the reaction CNH* → CN* + H* on Al/Cu-terminated θ-CuAl2(101)
functional: rev-vdW-DF2
remark: not checked against measurements
reaction energy with each species adsorbed separately: -0.01 eV

the reaction Ta(NH3)F5* → Ta(NH2)(HF)F4* on N-terminated ε-TaN(10-11)
functional: rev-vdW-DF2
remark: this method puts whole depositions too far uphill
reaction energy with each species adsorbed separately: 0.95 eV

gas-phase reaction Ru(cyclo[CHCHCHCHN])(EtCp) + Si(CH3)(OSiH3)3 → Ru(cyclo[CHCHCHCHN])(CH3) + Si(OSiH3)3(cyclo[C(CH2CH3)CHCHCHCH]), second reactant: a molecular model of a methyl; surface modeled: a low-k organosilicate
functional: transition-state theory with Eckart tunneling on ωB97M-V//ωB97X-D3(BJ)
remark: not checked against measurements
log10 of the reaction efficiency k/k_coll at 100 °C in the high-pressure limit: -51.2
log10 of the reaction efficiency k/k_coll at 200 °C in the high-pressure limit: -42.1
log10 of the reaction efficiency k/k_coll at 300 °C in the high-pressure limit: -36.1
log10 of the reaction efficiency k/k_coll at 400 °C in the high-pressure limit: -31.9

CdTe (F-43m), in tension along [210], other stresses relaxed
functional: PBEsol
remark: the same calculation in r2SCAN missed its lab check
ideal tensile strength (first maximum of the true stress): 5.56 GPa